Computed values

We ran DFT (PBEsol) on SnHfN2F2 (P-4m2) and found that its calculated smallest direct gap is 1.680 eV. When PtZrS4 (P2/m) (+2.25% [010]/[001] shear strain) is calculated with vdW-DF-cx, the calculated smallest direct gap is 0.729 eV. We ran DFT (PBE) on AgK5S3 (P-62m) (+1% biaxial strain parallel to (0001)) and found that its calculated smallest direct gap is 1.185 eV. We ran PBE0 on PbCdSeTe (Pmm2) and found that its calculated smallest direct gap is 2.533 eV. We ran GLLB-SC on Al2GaBN4 (P3m1) (under an applied pressure of 12 GPa) and found that its calculated smallest direct gap is 5.723 eV. When GaSc2N3 (P-3m1) (at the lattice parameters of Sc2AlN3) is calculated with GW (G0W0@PBEsol), the calculated smallest direct gap is 2.939 eV. When ordered Hf0.5Ti0.5O2 (I-4m2) (+2% biaxial strain parallel to (001)) is calculated with LDA+U, the calculated smallest direct gap is 2.761 eV. When CsSb2Se4 (P-1) (under biaxial strain of +3% in the (001) plane, other dimensions fixed) is calculated with HSEsol, the calculated smallest direct gap is 1.769 eV.